DFT results

Within r2SCAN meta-GGA, LiMgIn [P63/mmc] is found to have a compression modulus of 38 GPa.
Within r2SCAN meta-GGA, Ba<sub>2</sub>Pd(AsO<sub>4</sub>)<sub>2</sub> [#12] is found to have a compression modulus of 57 GPa.
Within r2SCAN meta-GGA, CaCu<sub>6</sub>Ge<sub>2</sub> [#123] is found to have a compression modulus of 105 GPa.
Within r2SCAN meta-GGA, HfZr<sub>4</sub>O [#15] is found to have a compression modulus of 124 GPa.
Within r2SCAN meta-GGA, TiNb<sub>4</sub>C<sub>4</sub> [#12] is found to have a compression modulus of 245 GPa.
Within r2SCAN+rVV10, Ni<sub>2</sub>BiTe [#187] is found to have a compression modulus of 111 GPa.
Within r2SCAN+rVV10, Cs2GeS3 [C2/m] is found to have a compression modulus of 18 GPa.
Rb<sub>4</sub>CuSi<sub>2</sub>O<sub>7</sub> [#2] was studied in r2SCAN+U, where its compression modulus equals 38 GPa.
BaAg<sub>2</sub>Au<sub>3</sub> [#63] was studied in r2SCAN meta-GGA, where its compression modulus equals 61 GPa.
Within r2SCAN+rVV10, Zn<sub>2</sub>SeS [#156] is found to have a compression modulus of 73 GPa.
YNiSi [#129] was studied in r2SCAN meta-GGA, where its compression modulus equals 100 GPa.
Within r2SCAN+rVV10, Al<sub>8</sub>As<sub>7</sub>P [#216] is found to have a compression modulus of 79 GPa.
Within r2SCAN meta-GGA, Ti<sub>3</sub>MnCo<sub>4</sub> [#166] is found to have a compression modulus of 164 GPa.
Within r2SCAN meta-GGA, Ti<sub>2</sub>Ni<sub>3</sub>P<sub>3</sub> [#62] is found to have a compression modulus of 186 GPa.
Ba<sub>3</sub>SiBr<sub>2</sub> [#71] was studied in r2SCAN+rVV10, where its compression modulus equals 24 GPa.
Ba<sub>3</sub>GaN<sub>3</sub> [#176] was studied in r2SCAN meta-GGA, where its compression modulus equals 45 GPa.